Simulation summary

a collision-limit estimate on ωB97M(2)//PBE0-D3(BJ) gives the gas-phase reaction Sn(NMe2)2(OiPr)2 → Sn(NMe2)(OiPr)2 + NMe2 (remark: not checked against measurements) an upper limit of log10 k∞ (k∞ in s⁻¹) at 200 °C of -6.7, an upper limit of log10 k∞ (k∞ in s⁻¹) at 300 °C of -1.8 and an upper limit of log10 k∞ (k∞ in s⁻¹) at 400 °C of 1.5.
a collision-limit estimate on CCSD(T)//PBE0-D3(BJ) gives the gas-phase reaction SiH2(PH3) → SiH2 + PH3 (remark: not checked against measurements) an upper limit of log10 k∞ (k∞ in s⁻¹) at 200 °C of 6.7, an upper limit of log10 k∞ (k∞ in s⁻¹) at 300 °C of 8.4 and an upper limit of log10 k∞ (k∞ in s⁻¹) at 400 °C of 9.6.